When the reaction SiF2CH3* → SiFCH3* + F* on Si-terminated C49-TiSi2(021) (axes a < c < b) is calculated with RPBE//rev-vdW-DF2 (remark: not checked against measurements), the reaction energy at infinite separation of the adsorbed species is 0.20 eV. We ran r2SCAN+rVV10//rev-vdW-DF2 on the reaction CH2CHCH* + O* → CH2CHC* + OH* on Ru(0001) (remark: not checked against measurements) and found that its reaction energy at infinite separation of the adsorbed species is 0.41 eV. We ran optB88-vdW//rev-vdW-DF2 on the loss of one H atom from adsorbed SiHCH2CHCH2 to the Ni/Si-terminated NiSi(111) surface, leaving SiCH2CHCH2* and H* (remark: not checked against measurements; the surface itself rearranges; a pose that displaces a surface atom is lower) and found that its reaction energy at infinite separation of the adsorbed species is -0.16 eV. When the reaction MoCl5 → MoCl4* + Cl* at a full inhibitor layer of bis(dimethylamino)dimethylsilane (bound by SiMe2(NMe2)2 → SiC6H17N2* + ½ H2; 2.0 per nm²) on bare Mo(110) (1.54 nm² cell) is calculated with r2SCAN+rVV10 (remark: not checked against measurements; other bonds change too; the inhibitors move aside, over an unknown barrier), the energy of the adsorbed products relative to the separated reactants is -6.41 eV. We ran rev-vdW-DF2//r2SCAN+rVV10 on the reaction O-H* + HfCp2Me2 → O-Hf(C5H5)Me2* + CpH (HfCp2Me2 = bis(cyclopentadienyl)dimethylhafnium) at a full inhibitor layer of acetic acid (bound by AcOH + OH* → C2H3O2* + H2O; 6.7 per nm²), less one molecule per cell, on a-HfO2 with an OH site density of 6.7 sites/nm² (supercell area of 1.19 nm²) (remark: not checked against measurements; a surface atom is drawn up, over an unknown barrier; one patch of a glass that a learned potential made) and found that its energy of the adsorbed products relative to the separated reactants is -0.42 eV and its reaction energy between isolated reactants and isolated products is -0.11 eV. We ran rev-vdW-DF2//r2SCAN+rVV10 on the reaction Hf(OiPr)4 → Hf(OiPr)3* + OiPr* (Hf(OiPr)4 = tetraisopropoxohafnium) on clean W(110) (supercell area of 1.48 nm²) (remark: not checked against measurements) and found that its annealed-surface reaction energy, separated reactants to adsorbed products is -3.22 eV. We ran HSE06-D3(BJ)//r2SCAN+rVV10 on the reaction O-H* + Ru(cymene)(chd) → O-Ru(cymene)(chd·H)* (Ru(cymene)(chd) = (1,3-cyclohexadiene)(p-cymene)ruthenium) at a full inhibitor layer of (dimethylamino)trimethylsilane (bound by SiMe3(NMe2) + H* → SiC3H9* + C2H7N; 2.8 per nm²), less one molecule per cell, on a-SiO2 with an OH site density of 4.1 sites/nm² (supercell area of 1.45 nm²) (remark: not checked against measurements; one patch of a glass that a learned potential made; the slab has a lower form) and found that its energy of the adsorbed products relative to the separated reactants is 0.04 eV. We ran r2SCAN+rVV10 on the reaction C4H12NSi* + H2 → C4H13NSi + H* at a full inhibitor layer of bis(dimethylamino)dimethylsilane (bound by SiMe2(NMe2)2 + H* → SiC4H12N* + C2H7N; 3.1 per nm²) on a-Ta2O5 with an OH site density of 4.7 sites/nm² (supercell area of 1.27 nm²) (remark: this method missed its lab check on layers' densities and losses; one patch of a glass that a learned potential made; the slab has a lower form) and found that its reaction energy between isolated reactants and isolated products is 1.45 eV. We ran optB88-vdW//rev-vdW-DF2 on the reaction Ti(N(CH3)2)2* → Ti(N(CH3)2)* + N(CH3)2* on Si/Ti-terminated Ti5Si3(0001) (remark: this method puts whole depositions too far uphill; the program warned about an electronic state) and found that its reaction energy at infinite separation of the adsorbed species is 0.05 eV. When the reaction NbH(Cp)* → NbH* + (Cp)* on Si-terminated NbSi2(10-12) is calculated with RPBE//rev-vdW-DF2 (remark: this method puts whole depositions too far uphill; the surface itself rearranges), the reaction energy at infinite separation of the adsorbed species is 2.40 eV. When the reaction 2 CH3SO3* → C2H6SO3* + SO3* at a full inhibitor layer of methanesulfonic acid (bound by MeSO3H → CH3SO3* + ½ H2; 5.4 per nm²) on clean Cu(111) (supercell area of 1.48 nm²) is calculated with rev-vdW-DF2//r2SCAN+rVV10 (remark: r2SCAN+rVV10 missed its lab check on layers' densities and losses; other bonds change too; the products may lie far above their lowest places), the heat of reaction at the DFT energy level (ΔE), to adsorbed products is 0.90 eV. When the reaction CHCC* → CHC* + C* on Ir(211) is calculated with RPBE//rev-vdW-DF2 (remark: not checked against measurements), the reaction energy at infinite separation of the adsorbed species is -0.62 eV. When the reaction [C2H3O2]* + Ru(tmm)(CO)3 → [C2H3O2]Ru(tmm)(CO)2* + CO (Ru(tmm)(CO)3 = tricarbonyl(trimethylenemethane)ruthenium) at a full inhibitor layer of acetic acid (bound by AcOH + OH* → C2H3O2* + H2O; 5.7 per nm²), less one molecule per cell, on wurtzite CoO(0001) with 5.7 bridging OH per nm² (a model of cobalt's native oxide) (1.40 nm² cell) is calculated with r2SCAN+rVV10 (remark: not checked against measurements), the energy of the adsorbed products relative to the separated reactants is 0.88 eV and the reaction energy between isolated reactants and isolated products is 1.67 eV. We ran RPBE//r2SCAN+rVV10 on the reaction GeH2(g) → GeH2* (addition to dangling bonds; the Ge atom bridges the two sites) at two bonded surface atoms (bare Ge and bare Ge) on otherwise H-covered Si(110) (1.25 nm² cell) (remark: not checked against measurements) and found that its reaction energy relative to the separated reactants is -1.43 eV. When the reaction Sc(acac)3* → Sc(CH3C(O)CHC(CH2)O)(acac)2* + H* on Al/Sc-terminated Al3Sc(111) (acac: acetylacetonate) is calculated with RPBE//rev-vdW-DF2 (remark: this method puts whole depositions too far uphill), the reaction energy at infinite separation of the adsorbed species is 0.25 eV. When the reaction Ti(N(CH3)2)2N* → Ti(N(CH3)2)N* + N(CH3)2* on N/Ti-terminated TiN(100) is calculated with optB88-vdW//rev-vdW-DF2 (remark: this method puts whole depositions too far uphill), the reaction energy at infinite separation of the adsorbed species is 1.56 eV. We ran RPBE//rev-vdW-DF2 on the reaction Al(CH3CH(CH2)CH3)2Br* → Al(CH3CH(CH2)CH3)2* + Br* on Al-terminated Al3Ta(110) (remark: this method puts whole depositions too far uphill) and found that its reaction energy at infinite separation of the adsorbed species is 0.14 eV. When the reaction Si-O + HF → Si-F + H-O of one molecule with one Si-O bond in organosilicate glass (SiCOH) with one methyl group to three Si (modelled as Si30C10O55H30) (at one 1.64 Å bond picked for a low transition state, with the attacked Si bonded to 3 O and 1 C, and the leaving O to 2 Si at an angle of 124° to the bond) is calculated with r2SCAN on r2SCAN+rVV10 geometries (remark: the same calculation in r2SCAN+rVV10 missed its lab check on reaction energies; the glass is a bond-switching model), the net reaction energy E_rxn (reference: molecule in vacuum and empty glass matrix, negative values favorable) is -0.46 eV. We ran r2SCAN+rVV10 on the reaction Si-H + HF → Si-F + H2 of one molecule with one Si-H bond in hydrogenated amorphous silicon, with 10% H (modelled as H12Si108) (at one 1.49 Å bond picked as typical, with the attacked Si bonded to 2 H and 2 Si, and the leaving H to 1 Si) (remark: this method missed its lab check on reaction energies; a learned potential made the glass; some cells of the glass have a lower form) and found that its E_products − E_reactants (free molecule and empty glass as reactants, byproduct removed to the gas phase) is -1.00 eV. We ran optB88-vdW//rev-vdW-DF2 on the surface reaction CH2CCHCH(ads) + O(ads) → CH2CCHC(ads) + OH(ads) on Rh(111) (remark: not checked against measurements) and found that its reaction energy at infinite separation of the adsorbed species is 0.29 eV. We ran r2SCAN+rVV10//rev-vdW-DF2 on amidinate ligand loss Al(Me-amd)(CH3)* → Al(CH3)* + Me-amd* on mixed Al/Co-terminated CoAl(110) (Me-amd: N,N'-dimethylacetamidinate) (remark: this method puts whole depositions too far uphill; the slab's lower magnetic state isn't used) and found that its reaction energy at infinite separation of the adsorbed species is -0.34 eV. When the reaction Cl* + H* → HCl(g) (recombinative desorption) at neighbouring atoms of two dimers in one row (Si-Cl and C-H) on otherwise clean Si(001)-2×1 (2.36 nm² cell) is calculated with HSE06-D3(BJ)//r2SCAN+rVV10 (remark: not checked against measurements; a state with two lone dangling bonds may have a lower, spin-polarized form; other bonds change too; the surface rearranged as it relaxed), the reaction energy ΔEr to the isolated products is 2.85 eV, the E_rxn, adsorbed final state, no desorption is 2.56 eV and the product desorption energy is 0.29 eV. We ran RPBE//rev-vdW-DF2 on the reaction CH3CCHCCH2* → CH3CCHCCH* + H* on Al/Ir-terminated IrAl(110) (remark: not checked against measurements) and found that its reaction energy at infinite separation of the adsorbed species is -0.24 eV.